Relaxed structures from a DFT study of N on O's site next to Y on Ge's site in GeO2 (P3121)

They can include metastable forms and reference structures, such as a clean host or a free molecule. Learned potentials proposed many of the starting structures, and made any amorphous part.

A periodic cell (Ge41NO83Y, charge -2), relaxed in DD-r2SCAN (33.9% exact exchange):
126
Lattice="-2.4979 4.3265 -11.2657 12.4895 -4.3265 0 -9.9916 -8.653 0" pbc="T T T"
Ge -6.097 -1.972 -11.262
Ge -1.096 -2.013 -11.249
Ge -3.629 2.404 -11.18
Ge 1.312 2.447 -11.147
O 0.923 -4.702 -10.921
O -4.204 -4.765 -10.739
O -9.348 -4.739 -10.65
O -6.745 -0.476 -10.708
O -1.67 -0.509 -10.653
O 3.231 -0.475 -10.739
O 8.244 -0.444 -10.566
O 1.289 -7.368 -10.268
O -3.78 -7.364 -10
O -1.181 -3.168 -9.967
O 3.753 -3.062 -9.924
O -6.189 -3.039 -9.913
O -3.712 1.224 -9.922
O 1.233 1.244 -9.907
Ge -0.086 -4.436 -9.544
Ge -5.244 -4.385 -9.407
Ge 4.734 -4.368 -9.371
Ge -2.716 -0.062 -9.359
Ge 2.257 -0.02 -9.386
Ge -10.43 -4.255 -9.26
Ge 7.174 0.057 -9.3
O -0.923 -5.876 -9.139
O -1.137 2.785 -9.016
O -6.257 -5.674 -8.925
O -3.715 -1.382 -8.884
O 1.264 -1.339 -8.877
O 3.695 -5.613 -8.836
O 6.174 -1.257 -8.811
O 0.828 -3.962 -8.151
O -9.059 -3.946 -8.19
O -4.277 -3.939 -8.037
O 5.736 -3.885 -8.047
O -1.8 0.358 -7.962
O 3.234 0.404 -8.042
O -1.916 -8.06 -7.936
O 0.961 -7.917 -7.913
Ge -0.483 -7.029 -7.873
Ge -6.042 -6.741 -7.554
Ge 1.378 -2.446 -7.561
Ge 3.688 -6.735 -7.495
Ge -3.694 -2.414 -7.494
Ge 6.321 -2.366 -7.496
Ge -1.132 1.903 -7.55
O -4.428 -6.928 -7.153
O 2.986 -2.653 -6.979
O 7.957 -2.561 -7.004
O 0.468 1.656 -6.964
O -2.087 -2.688 -6.929
O -7.199 -2.51 -6.855
N -0.578 -6.217 -6.307
O -6.983 -6.073 -6.25
O 2.603 -6.099 -6.326
O -4.615 -1.666 -6.25
O 0.46 -1.86 -6.22
O 10.464 -1.767 -6.216
O 5.457 -1.782 -6.125
Y -2.916 -6.223 -5.866
Ge -8.591 -6.279 -5.705
Ge 6.298 -6.258 -5.597
Ge 1.033 -6.169 -5.566
Ge -1.144 -2.042 -5.636
Ge 3.827 -1.993 -5.622
Ge 8.859 -1.982 -5.644
O 3.254 -9.089 -5.19
O 3.176 -0.478 -5.153
O -3.925 -4.506 -5.137
O -1.72 -0.51 -5.106
O -1.76 -9.165 -5.035
O 5.75 -4.724 -5.029
O 1.086 -4.649 -4.695
O 1.181 -7.384 -4.314
O -8.693 -7.317 -4.319
O -1.215 -3.07 -4.255
O 8.755 -3.111 -4.341
O -6.164 -3.024 -4.27
O -3.547 -7.311 -4.188
O 3.735 -3.012 -4.233
Ge 2.236 -8.639 -3.868
Ge -5.019 -4.281 -3.878
Ge 9.775 -4.367 -3.776
Ge 2.274 0.033 -3.775
Ge -2.731 -8.678 -3.667
Ge 4.731 -4.308 -3.701
Ge -0.155 -4.257 -3.59
O 1.226 -9.946 -3.351
O -6.002 -5.639 -3.424
O -1.17 -5.618 -3.22
O 3.765 -5.649 -3.236
O 8.774 -5.645 -3.215
O 6.223 -1.309 -3.162
O 1.264 -1.233 -3.178
O -6.66 -8.175 -2.491
O 3.228 -8.231 -2.5
O -4.231 -3.883 -2.364
O 10.75 -3.874 -2.44
O -1.659 -8.284 -2.343
O 5.67 -3.879 -2.32
O 0.604 -3.737 -2.14
Ge 1.376 -10.983 -1.986
Ge -5.973 -6.656 -2.046
Ge -1.113 -6.723 -1.88
Ge 3.863 -6.748 -1.909
Ge -3.626 -2.37 -1.843
Ge 6.29 -2.359 -1.799
Ge 1.353 -2.232 -1.767
O 3.03 -11.132 -1.571
O -4.426 -6.96 -1.355
O 5.481 -6.952 -1.361
O 7.941 -2.583 -1.358
O 0.514 -6.9 -1.347
O -2.011 -2.518 -1.278
O 2.968 -2.513 -1.274
O -6.906 -5.941 -0.779
O 0.491 -10.376 -0.63
O 3.008 -6.106 -0.552
O 7.96 -6.053 -0.521
O -1.983 -6.048 -0.543
O 0.448 -1.547 -0.473
O -4.546 -10.362 -0.45
Ge 3.981 -10.565 -0.242
Ge -1.117 -10.602 -0.056
Ge 6.339 -6.315 -0.006

A periodic cell (Ge41NO83Y, net moment 2 μB), relaxed in r2SCAN:
126
Lattice="-2.4937 4.3191 -11.3492 12.4683 -4.3191 0 -9.9746 -8.6383 0" pbc="T T T"
Ge -3.672 -6.338 -11.327
Ge 3.862 -1.962 -11.309
O 0.791 -4.625 -10.853
O -1.768 -0.346 -10.888
O -4.246 -4.775 -10.82
O -9.233 -4.719 -10.849
O -6.749 -0.406 -10.833
O 3.249 -0.411 -10.794
O 8.144 -0.403 -10.778
O -3.977 -7.464 -10.024
O 3.638 -3.087 -9.992
O -6.224 -2.993 -9.987
O -1.275 -2.915 -9.97
O -3.798 1.338 -9.966
O 1.184 1.318 -9.967
O 1.296 -7.259 -9.916
Ge 4.702 -4.358 -9.453
Ge -0.303 -4.286 -9.491
Ge 6.942 -0.189 -9.473
Ge -2.742 0.039 -9.49
Ge -5.222 -4.311 -9.449
Ge -10.056 -4.233 -9.409
Ge 2.218 0.007 -9.447
O -1.222 -5.662 -9.105
O 5.95 -1.583 -9.095
O 1.188 -1.3 -8.954
O 3.694 -5.682 -8.926
O -6.298 -5.579 -8.924
O -3.743 -1.274 -8.944
O -11.318 -5.303 -8.775
Y -0.443 -7.403 -8.224
O -1.705 0.52 -8.168
O -8.984 -3.92 -8.081
O -4.201 -3.901 -8.09
O 0.711 -3.906 -8.102
O -2.168 -8.602 -8.013
O 5.646 -4.019 -8.019
O 3.169 0.442 -8.049
Ge -6.17 -6.653 -7.555
Ge -3.572 -2.359 -7.582
Ge 1.352 -2.382 -7.587
Ge 6.274 -2.445 -7.589
Ge -1.175 2.052 -7.553
Ge 3.982 -6.657 -7.495
O -4.531 -6.928 -7.055
O -6.804 -2.568 -7.086
O -1.917 -2.594 -7.092
O 3.006 -2.607 -7.084
O 0.471 1.812 -7.054
O 7.91 -2.733 -7.044
O 1.077 -7.095 -6.878
N -1.876 -6.37 -6.374
O 0.395 -10.317 -6.203
O -6.994 -5.999 -6.16
O -4.356 -1.715 -6.157
O 0.551 -1.698 -6.185
O 5.48 -1.718 -6.209
O 3.337 -5.95 -6.024
Ge -3.626 -6.337 -5.689
Ge 6.454 -6.248 -5.663
Ge -1.095 -1.958 -5.684
Ge 3.838 -1.975 -5.683
Ge 8.733 -2.002 -5.687
Ge -8.639 -6.238 -5.649
Ge 1.663 -6.25 -5.533
O -4.164 -4.759 -5.164
O -1.732 -0.421 -5.161
O -1.811 -9.086 -5.145
O 3.213 -9.026 -5.105
O 0.899 -4.717 -5.139
O 5.879 -4.703 -5.101
O 3.229 -0.432 -5.147
O -3.812 -7.359 -4.279
O -8.787 -7.343 -4.301
O -1.238 -3.073 -4.346
O 3.715 -3.069 -4.325
O -6.206 -3.033 -4.319
O 8.682 -3.043 -4.287
O 1.399 -7.202 -4.076
Ge -2.787 -8.67 -3.759
Ge 4.768 -4.355 -3.798
Ge -5.192 -4.348 -3.803
Ge -0.166 -4.341 -3.809
Ge 9.726 -4.344 -3.79
Ge 2.221 -0.012 -3.786
Ge 2.287 -8.636 -3.672
O -1.21 -5.674 -3.362
O 3.755 -5.676 -3.286
O 8.693 -5.651 -3.279
O -6.247 -5.64 -3.292
O 1.18 -1.309 -3.26
O 6.148 -1.331 -3.256
O 1.223 -9.934 -3.205
O -6.769 -8.233 -2.4
O -1.774 -8.238 -2.402
O -4.227 -3.945 -2.399
O 0.719 -3.909 -2.364
O 5.68 -3.934 -2.363
O 10.729 -3.943 -2.411
O 3.337 -8.293 -2.316
Ge 1.34 -11.038 -1.854
Ge -6.119 -6.696 -1.905
Ge -1.125 -6.689 -1.932
Ge 3.888 -6.696 -1.871
Ge -3.642 -2.385 -1.891
Ge 1.324 -2.353 -1.865
Ge 6.329 -2.398 -1.883
O -4.478 -6.946 -1.38
O 0.504 -6.936 -1.371
O 5.539 -6.899 -1.372
O -1.985 -2.593 -1.392
O 2.983 -2.577 -1.381
O 7.99 -2.604 -1.42
O 2.983 -11.271 -1.298
O -1.987 -5.982 -0.581
O -4.469 -10.369 -0.49
O 0.475 -10.431 -0.472
O -6.953 -6.034 -0.513
O 3.005 -5.975 -0.546
O 7.998 -6.032 -0.504
O 0.485 -1.678 -0.482
Ge 3.862 -10.496 -0.002
Ge -3.616 -6.255 -0.022
Ge 1.359 -6.218 -0.026
Ge 3.853 -1.957 -0.005
Ge -1.177 -1.918 -0.001

A periodic cell (Ge41NO83Y, charge -1, net moment 1 μB), relaxed in r2SCAN:
126
Lattice="-2.4937 4.3191 -11.3492 12.4683 -4.3191 0 -9.9746 -8.6383 0" pbc="T T T"
Ge -3.577 -6.265 -11.346
Ge -1.13 -1.965 -11.347
Ge -6.074 -1.929 -11.336
Ge 3.836 -1.932 -11.343
Ge -3.597 2.373 -11.316
O -9.231 -4.75 -10.875
O 0.861 -4.676 -10.898
O 3.142 -0.413 -10.857
O -4.224 -4.736 -10.807
O -6.653 -0.373 -10.802
O -1.744 -0.431 -10.8
O 8.288 -0.391 -10.807
O -3.666 -7.308 -9.959
O 1.304 -7.298 -9.999
O -1.267 -3.07 -9.999
O -6.22 -2.993 -9.957
O 3.738 -3.002 -9.963
O 1.06 1.243 -10.041
O -3.759 1.298 -9.945
Ge -10.173 -4.308 -9.469
Ge -0.179 -4.347 -9.53
Ge 2.088 -0.057 -9.511
Ge -5.258 -4.356 -9.445
Ge 4.786 -4.296 -9.447
Ge -2.744 -0.019 -9.426
Ge 7.328 0.04 -9.398
O -1.096 -5.759 -9.114
O -6.358 -5.637 -9.023
O 1.121 -1.412 -8.996
O 3.775 -5.623 -8.948
O -3.771 -1.338 -8.933
O 6.277 -1.269 -8.919
O -1.268 3.059 -8.936
O -1.586 -8.243 -8.06
O 0.753 -3.974 -8.092
O -9.1 -3.937 -8.139
O 5.76 -3.876 -8.062
O -1.762 0.432 -8.052
O 3.02 0.357 -8.111
O -4.291 -3.942 -8.029
Ge -6.144 -6.791 -7.701
Ge -0.877 -6.682 -7.623
Ge 3.944 -6.709 -7.584
Ge 1.346 -2.418 -7.578
Ge -1.146 1.989 -7.556
Ge -3.701 -2.372 -7.516
Ge 6.37 -2.33 -7.538
O -4.521 -7.073 -7.317
O 0.806 -7.023 -7.176
O 2.998 -2.624 -7.065
O 0.503 1.73 -7.065
O -6.883 -2.609 -7.041
O -2.044 -2.633 -7.035
O 8.005 -2.58 -6.998
O -6.916 -6.095 -6.261
O 0.515 -10.301 -6.172
O 3.148 -6.058 -6.172
N -1.508 -5.76 -6.227
O 0.488 -1.756 -6.212
O 5.481 -1.682 -6.183
O -4.513 -1.573 -6.189
Ge -8.555 -6.272 -5.718
Ge 1.473 -6.285 -5.729
Y -3.645 -6.103 -5.665
Ge -1.15 -2.004 -5.673
Ge 3.838 -1.949 -5.681
Ge 6.326 -6.194 -5.63
Ge 8.846 -1.893 -5.626
O 3.323 -9.032 -5.195
O 5.673 -4.628 -5.202
O 3.191 -0.409 -5.199
O -1.786 -9.016 -5.086
O 0.991 -4.722 -5.108
O -4.364 -4.225 -5.064
O -1.726 -0.448 -5.141
O 1.253 -7.361 -4.36
O -8.739 -7.305 -4.314
O -1.238 -3.093 -4.316
O 3.694 -2.968 -4.267
O 8.752 -2.99 -4.265
O 6.024 -7.087 -4.145
O -3.851 -7.417 -4.042
Ge -0.192 -4.411 -3.858
Ge 2.299 -8.645 -3.832
Ge 4.706 -4.303 -3.78
Ge 9.761 -4.315 -3.77
Ge 2.252 0.019 -3.791
Ge -2.798 -8.687 -3.664
Ge -5.346 -4.067 -3.685
O 1.283 -9.966 -3.322
O -1.226 -5.725 -3.332
O 3.641 -5.58 -3.253
O -6.249 -5.528 -3.29
O 1.198 -1.269 -3.266
O 8.716 -5.602 -3.235
O 6.263 -1.476 -3.242
O -6.69 -8.187 -2.45
O 3.257 -8.223 -2.43
O 5.72 -4.015 -2.376
O 0.7 -3.932 -2.418
O 10.766 -3.911 -2.395
O -1.704 -8.327 -2.323
O -4.401 -3.795 -2.227
Ge -6.044 -6.641 -1.959
Ge 1.408 -10.992 -1.914
Ge -1.114 -6.744 -1.905
Ge 3.851 -6.671 -1.904
Ge 1.341 -2.391 -1.932
Ge 6.367 -2.489 -1.837
Ge -3.641 -2.291 -1.809
O 3.005 -2.605 -1.454
O 3.051 -11.236 -1.389
O -4.434 -6.908 -1.354
O 0.544 -6.926 -1.398
O 5.486 -6.941 -1.36
O 8.013 -2.696 -1.311
O -1.995 -2.579 -1.332
O 0.533 -10.284 -0.578
O -6.89 -6.017 -0.553
O -1.941 -6.018 -0.54
O 3.009 -6.028 -0.509
O 7.972 -5.901 -0.458
O 0.54 -1.757 -0.51
O 5.491 -1.802 -0.488
Ge 3.938 -10.566 -0.039
Ge 3.819 -1.987 -0.037

A periodic cell (Ge41NO83Y, charge -2), relaxed in r2SCAN:
126
Lattice="-2.4937 4.3191 -11.3492 12.4683 -4.3191 0 -9.9746 -8.6383 0" pbc="T T T"
Ge -6.085 -1.964 -11.343
Ge -1.1 -1.982 -11.34
Ge -3.627 2.393 -11.302
Ge 1.321 2.447 -11.231
O 0.911 -4.676 -10.998
O -9.326 -4.694 -10.764
O -4.186 -4.716 -10.84
O -6.736 -0.439 -10.808
O -1.672 -0.447 -10.758
O 3.237 -0.427 -10.836
O 8.192 -0.411 -10.761
O 1.179 -7.404 -10.355
O -3.779 -7.316 -10.022
O -1.226 -3.129 -10.024
O -6.21 -3.022 -9.962
O 3.707 -3.038 -9.971
O -3.76 1.253 -9.98
O 1.201 1.265 -9.945
Ge -0.119 -4.417 -9.608
Ge -5.233 -4.378 -9.472
Ge 4.706 -4.368 -9.439
Ge -2.73 -0.042 -9.431
Ge 2.256 -0.012 -9.446
Ge 7.181 0.035 -9.402
Ge -10.395 -4.233 -9.328
O -0.999 -5.858 -9.204
O -1.19 2.807 -9.083
O -6.248 -5.696 -8.997
O -3.745 -1.383 -8.972
O 1.233 -1.347 -8.962
O 3.638 -5.627 -8.924
O 6.143 -1.281 -8.917
O -8.976 -3.99 -8.259
O 0.808 -3.982 -8.18
O -4.265 -3.958 -8.067
O 5.722 -3.923 -8.084
O 3.247 0.361 -8.069
O -1.822 -8.171 -8.025
O -1.803 0.345 -8.005
O 1.066 -7.79 -7.925
Ge -0.472 -7.01 -7.937
Ge -5.992 -6.748 -7.594
Ge 1.379 -2.441 -7.611
Ge 6.317 -2.372 -7.563
Ge -1.134 1.915 -7.598
Ge 3.701 -6.745 -7.546
Ge -3.68 -2.403 -7.547
O -4.362 -6.95 -7.187
O 7.975 -2.588 -7.076
O -2.042 -2.694 -7.011
O 3.012 -2.675 -7.045
O -7.115 -2.518 -6.971
O 0.497 1.646 -7.046
N -0.59 -6.2 -6.351
O 2.691 -6.067 -6.301
O -6.921 -6.047 -6.266
O -4.558 -1.63 -6.256
O 0.495 -10.355 -6.232
O 0.498 -1.811 -6.236
O 5.484 -1.752 -6.16
Ge -8.559 -6.264 -5.752
Y -2.902 -6.215 -5.835
Ge -1.136 -2.014 -5.679
Ge 3.832 -1.981 -5.664
Ge 8.833 -1.952 -5.687
Ge 1.053 -6.158 -5.628
Ge 6.294 -6.236 -5.648
O 3.268 -9.034 -5.252
O -3.95 -4.489 -5.164
O -1.729 -0.457 -5.172
O 3.186 -0.434 -5.214
O -1.795 -9.091 -5.109
O 5.729 -4.676 -5.101
O 1.098 -4.601 -4.77
O 1.149 -7.361 -4.328
O -8.718 -7.3 -4.343
O 8.698 -3.063 -4.339
O -6.219 -3.002 -4.286
O -1.251 -3.041 -4.273
O -3.614 -7.296 -4.163
O 3.708 -2.974 -4.232
Ge 2.234 -8.624 -3.899
Ge -5.061 -4.277 -3.895
Ge 9.734 -4.35 -3.806
Ge 2.262 0.027 -3.806
Ge -2.758 -8.675 -3.679
Ge 4.714 -4.304 -3.73
Ge -0.159 -4.249 -3.64
O 1.196 -9.948 -3.407
O -6.075 -5.64 -3.439
O 3.714 -5.653 -3.284
O -1.21 -5.625 -3.294
O 8.708 -5.648 -3.267
O 6.187 -1.362 -3.201
O 1.234 -1.268 -3.237
O 3.224 -8.254 -2.491
O -6.66 -8.207 -2.475
O -4.262 -3.912 -2.354
O 10.726 -3.907 -2.437
O -1.648 -8.311 -2.348
O 5.672 -3.939 -2.314
O 0.615 -3.789 -2.153
Ge 1.378 -10.973 -2.01
Ge -5.975 -6.66 -2.039
Ge -1.114 -6.714 -1.909
Ge 3.857 -6.738 -1.92
Ge -3.628 -2.376 -1.866
Ge 6.296 -2.394 -1.8
Ge 1.369 -2.258 -1.795
O 3.06 -11.127 -1.624
O -4.394 -6.979 -1.378
O 5.502 -6.956 -1.389
O 0.543 -6.884 -1.397
O 7.972 -2.623 -1.374
O -1.979 -2.567 -1.345
O 3.007 -2.544 -1.306
O -6.87 -5.945 -0.714
O 0.533 -10.328 -0.618
O 3.032 -6.064 -0.531
O -1.953 -6.011 -0.539
O 7.981 -6.023 -0.501
O 0.481 -1.553 -0.472
O -4.493 -10.339 -0.427
Ge 3.957 -10.562 -0.23
Ge -1.096 -10.579 -0.046
Ge 6.333 -6.294 -0.002
